{"formula": "PbAg₂GeS₂Se₂", "sg": "C2", "xc": "GGA-PBEsol", "E_form [eV atom⁻¹]": -0.28}
{"formula": "VCuAuAgTe₄", "sg": "P222", "xc": "OFR2", "E_form [eV atom⁻¹]": -0.20}
{"formula": "Hf₂MgC", "sg": "R3m", "xc": "GGA-PBEsol", "E_form [eV atom⁻¹]": -0.50}
{"formula": "Ga₇P₅As₂", "sg": "R3m", "xc": "GGA-PBEsol", "E_form [eV atom⁻¹]": -0.38}
{"formula": "PbSi₅C₆", "sg": "Pmm2", "xc": "GGA-PBEsol", "E_form [eV atom⁻¹]": 0.09}
{"formula": "Al₂Ga₃As₄Sb", "sg": "R3m", "xc": "r2SCAN+D3(BJ)", "remark": "doubtful: it includes the strain energy of another functional's geometry", "E_form [eV atom⁻¹]": -0.43}
{"formula": "Ir2AsPO8", "sg": "Imm2", "xc": "rMS-RPBEl", "E_form [eV atom⁻¹]": -0.75}
{"formula": "Mg₁₀ZrHf", "sg": "C2/m", "xc": "optB86b-vdW", "E_form [eV atom⁻¹]": 0.08}
{"formula": "PbGe₂SeTe₂", "sg": "P3m1", "xc": "vdW-DF2", "E_form [eV atom⁻¹]": -0.30}
{"formula": "AlCoIrZr", "sg": "F4̄3m", "xc": "GGA-PBEsol", "E_form [eV atom⁻¹]": -0.72}
{"formula": "SnPb₂Se₂Te", "sg": "P3m1", "xc": "DFT-LDA", "E_form [eV atom⁻¹]": -0.44}
{"formula": "A15 PtNb₃", "sg": "Pm3̄n", "xc": "DFT-LDA", "E_form [eV atom⁻¹]": -0.43}
{"formula": "LaZn₂S₃", "sg": "P3̄m1", "xc": "HSE06 hybrid DFT", "E_form [eV atom⁻¹]": -1.10}
{"formula": "Cd₄MgSe₂Te₃", "sg": "I4̄m2", "xc": "DFT-LDA", "remark": "doubtful: it includes the strain energy of another functional's geometry", "E_form [eV atom⁻¹]": -0.55}
{"formula": "HfBi₂CaO₆", "sg": "R3", "xc": "r2SCAN meta-GGA", "E_form [eV atom⁻¹]": -2.41}
{"formula": "Al₂In₄PSb₅", "sg": "P3m1", "xc": "r2SCAN+rVV10", "E_form [eV atom⁻¹]": -0.21}